La2Hf2O5Se2 (I4/mmm) by DD-RSH-CAM -> calculated lowest direct bandgap 3.301 eV
Ti4Pt4PbSi3 (titanium platinum lead silicide) (I-42m) by HSE06 -> calculated lowest direct bandgap 1.474 eV
CdHgS2 (cadmium mercury sulfide) (P3m1) by HSE06@PBE -> calculated lowest direct bandgap 1.143 eV
RbCdYF6 (rubidium cadmium yttrium fluoride) (P312), on the lattice of RbCdBiF6 by HSE06 -> calculated lowest direct bandgap 7.148 eV
half-Heusler ZrPdSn, -1% biaxial strain in the (111) plane by GW (G0W0@PBEsol) -> calculated lowest direct bandgap 1.486 eV
Ag2Ga2S3Te (C2), +0.75% biaxial strain in the (010) plane by revPBE0 -> calculated lowest direct bandgap 2.601 eV, E(ε) − E(0) 0.542 meV/atom, average in-plane stress (tensile positive) 0.473 GPa
In2AlN3 (P-3m1), -2.4% biaxial strain in the (0001) plane by HSE06 -> calculated lowest direct bandgap 2.436 eV
Mg2CdZnTe4 (magnesium cadmium zinc telluride) (P-4m2), at 6 GPa by rMS-RPBEl -> calculated lowest direct bandgap 2.072 eV
Sn3Ge2SiN8 (R3m), at 3 GPa by HSE06 -> calculated lowest direct bandgap 2.108 eV
Tl2BiOF5 (I4mm) by PBE0 -> calculated lowest direct bandgap 4.431 eV
AgBiOSe (P4/nmm), +1.5% biaxial strain in the (110) plane by HSE06 -> calculated lowest direct bandgap 1.212 eV, E(ε) − E(0) 3.873 meV/atom, average in-plane stress (tensile positive) 2.123 GPa
MgZnS2 (magnesium zinc sulfide) (P3m1), at 8 GPa by PBEsol -> calculated lowest direct bandgap 2.780 eV